Simulation summary

| formula | system | functional | remark | result |
|---|---|---|---|---|
| bare Rh(111) | ordered monolayer of the phosphonic acid C10H6F17O3P (R-PO(OH)2 → RPO3H* + ½ H2, R = 1H,1H,2H,2H-perfluorodecyl), 3.22 molecules per nm², 2 per cell | optB88-vdW on rev-vdW-DF2 geometries | not checked against measurements | average reaction energy per adsorbate (uncoated surface and gas as reference, negative = favourable) -2.56 eV |
| bare TiC(100) | ordered monolayer of the amine C12H27N (R-NH2 → RNH2*, R = dodecyl), 3.57 molecules per nm², 1 per cell | r2SCAN+rVV10 on rev-vdW-DF2 geometries | not checked against measurements | average reaction energy per adsorbate (uncoated surface and gas as reference, negative = favourable) -1.93 eV; Φ_bare 4.56 eV |
| clean tantalum (110) surface | ordered monolayer of the carboxylic acid C13H23F3O2 (R-COOH → RCOO* + ½ H2, R = 12,12,12-trifluorododecyl), coverage 4.35 molecules nm⁻², 1 per surface cell | optB88-vdW on rev-vdW-DF2 geometries | not checked against measurements; a carboxylate has bent over, and binds through its carbon too | average reaction energy per adsorbate (uncoated surface and gas as reference, negative = favourable) -4.73 eV |
| adsorbate-free RuAl(110) | ordered monolayer of the thiol C11H24S (R-SH → RS* + ½ H2, R = undecyl), coverage 5.32 molecules nm⁻², 2 per surface cell | r2SCAN+rVV10 on rev-vdW-DF2 geometries | not checked against measurements; r2SCAN+rVV10's magnetism here may be an artefact | average reaction energy per adsorbate (uncoated surface and gas as reference, negative = favourable) -2.95 eV; Φ_bare 4.81 eV |
| clean iridium (111) surface | ordered monolayer of the thiol C12H23F3S (R-SH → RS* + ½ H2, R = 12,12,12-trifluorododecyl), coverage 3.14 molecules nm⁻², 1 per surface cell | r2SCAN+rVV10 on rev-vdW-DF2 geometries | not checked against measurements; a thicker slab probably binds a little more strongly | average reaction energy per adsorbate (uncoated surface and gas as reference, negative = favourable) -3.03 eV |
| adsorbate-free RuO2(110) | ordered monolayer of the phosphonic acid C6H7O3P (R-PO(OH)2 → RPO3H* + H*, R = phenyl, H* on a surface anion), coverage 2.55 molecules nm⁻², 1 per surface cell | r2SCAN+rVV10 on rev-vdW-DF2 geometries | not checked against measurements; r2SCAN+rVV10's magnetism here may be an artefact; without spin, though the layer may be magnetic | average reaction energy per adsorbate (uncoated surface and gas as reference, negative = favourable) -4.10 eV |
| clean gold (111) surface | ordered monolayer of the carboxylic acid C7HF5O2 (R-COOH → RCOO* + ½ H2, R = pentafluorophenyl), coverage 3.92 molecules nm⁻², 2 per surface cell | optB88-vdW on rev-vdW-DF2 geometries | not checked against measurements; without the herringbone reconstruction | average reaction energy per adsorbate (uncoated surface and gas as reference, negative = favourable) -0.46 eV |
| clean niobium (110) surface | ordered monolayer of the thiol C18H38S (R-SH → RS* + ½ H2, R = octadecyl), coverage 4.34 molecules nm⁻², 1 per surface cell | rev-vdW-DF2 | not checked against measurements | average reaction energy per adsorbate (uncoated surface and gas as reference, negative = favourable) -4.19 eV; monolayer formation energy per unit area from the uncoated surface and the gas (negative if favourable) -18.2 eV/nm²; Φ_bare 4.68 eV |
| clean rhenium (0001) surface | ordered monolayer of the carboxylic acid C5H10O2 (R-COOH → RCOO* + ½ H2, R = butyl), coverage 5.08 molecules nm⁻², 1 per surface cell | BEEF-vdW on rev-vdW-DF2 geometries | not checked against measurements | average reaction energy per adsorbate (uncoated surface and gas as reference, negative = favourable) -1.39 eV; Φ_bare 5.22 eV |
| clean copper (110) surface | ordered monolayer of the amine C8H19N (R-NH2 → RNH2*, R = octyl), coverage 4.46 molecules nm⁻², 2 per surface cell | rev-vdW-DF2 | not checked against measurements; a thicker slab binds a little more weakly | average reaction energy per adsorbate (uncoated surface and gas as reference, negative = favourable) -1.36 eV; monolayer formation energy per unit area from the uncoated surface and the gas (negative if favourable) -6.1 eV/nm² |
| clean cobalt (0001) surface | ordered monolayer of the thiol C12H26S (R-SH → RS* + ½ H2, R = dodecyl), coverage 3.81 molecules nm⁻², 1 per surface cell | optB88-vdW on rev-vdW-DF2 geometries | not checked against measurements | average reaction energy per adsorbate (uncoated surface and gas as reference, negative = favourable) -2.97 eV |
| clean (001) surface of monoclinic HfO2 | ordered monolayer of the phosphonic acid C6H2F5O3P (R-PO(OH)2 → RPO3H* + H*, R = pentafluorophenyl, H* on a surface anion), coverage 3.79 molecules nm⁻², 2 per surface cell | optB88-vdW on rev-vdW-DF2 geometries | not checked against measurements; the surface may rebuild to a lower form; protons moved, so the layer isn't quite the equation's product; includes a rearrangement of the surface | average reaction energy per adsorbate (uncoated surface and gas as reference, negative = favourable) -3.89 eV |